DFT results

Mg on In's site next to P on In's site in zinc-blende InP in F-43m (charge -1) was studied in r²SCAN (remark: such values missed their lab check, which had only other elements; one k-point can split like atoms by about 0.3 eV), where its In 3d binding energy shift from the defect-free crystal in the initial-state approximation, for one atom 4.7 Å from the defect centre (lower value of 2 site types at this distance) equals -0.44 eV, its initial-state In 3d core-level binding energy shift relative to the pristine crystal for an atom 4.7 Å from the defect center (higher value of 2 inequivalent site types at that distance) equals -0.16 eV, its initial-state P 2p core-level binding energy shift relative to the pristine crystal for an atom 4.7 Å from the defect center equals -0.20 eV, its initial-state P 2p core-level binding energy shift relative to the pristine crystal for an atom 4.9 Å from the defect center equals -0.58 eV and its initial-state P 2p core-level binding energy shift relative to the pristine crystal for an atom 5.3 Å from the defect center equals -0.18 eV.